Computed values

According to EV93, Pb2Sn2TeS2Se (space group Cm) (remark: doubtful) has a hole effective mass (harmonic mean over directions) of 0.132 m_0.

According to r2SCAN, CaAl2S4 (space group P-42m) has a lowest zone-centre optic mode frequency (negative when imaginary) of 99.19 cm-1.